DFT results

cubic K₂TiTeO₆ [Fm3̄m, cubic]; DFT-r2SCAN; hole effective mass in the heaviest direction 1.86 m_e; vertical energy spacing from the valence band edge to the next band below 0.00 eV; closest approach in energy of the next band to the lowest conduction band in the vicinity of the CBM 0.83 eV; minimum energy spacing between the highest and second-highest valence bands near the band edge 0.00 eV; magnitude of the exchange splitting of the conduction band edge 0.00 eV; energy separation between the VBM and the opposite-spin valence band edge 0.00 eV
tetragonal MgCu₃Al₄Sn [I4̄m2, tetragonal]; DFT-r2SCAN; spectral bandwidth of optical hyperbolicity 0.00 eV; C* 8; lightness index L* 77; colour coordinate a* 0.00; color coordinate b* -8; minimum plasma energy over polarizations 6.34 eV
orthorhombic Nb₂Ni₃S₈ [Pbam, orthorhombic]; DFT-r2SCAN; theoretical Kane parameter Ep for the transition across the lowest direct bandgap 0.00 eV
Mg6Al6As8S15 [P2/m]; r2SCAN+rVV10; density 3.10 g/cc; ΔE vs. competing phases 33 meV atom⁻¹; E_coh 4.08 eV per atom